| formula | space group | system | theory | result |
|---|---|---|---|---|
| Ni4P2Ti | P42/mnm | (001) surface, 7.0 Å film | r²SCAN | mean distance to the closest neighbouring atom 2.245 Å; geometric slab thickness excluding atomic radii 5.426 Å; minimum nearest-neighbour distance 2.169 Å |
| Bi2SbTe | R-3m | (10-10) surface, 4.0 Å film | GGA-PBEsol | mean distance to the closest neighbouring atom 2.889 Å; geometric slab thickness excluding atomic radii 3.137 Å; minimum nearest-neighbour distance 2.770 Å |
| Pt4RhTa5 | P4/mmm | (101) surface, 11.1 Å film | r²SCAN | mean distance to the closest neighbouring atom 2.733 Å; geometric slab thickness excluding atomic radii 10.77 Å; minimum nearest-neighbour distance 2.631 Å |
| GeSeTe | Pmm2 | free-standing 2D crystal, 2 layers | r2SCAN+D3(BJ) | mean distance to the closest neighbouring atom 2.467 Å; separation of the outermost nuclei along the surface normal 9.105 Å; mean interlayer spacing ⟨d⟩ 5.875 Å |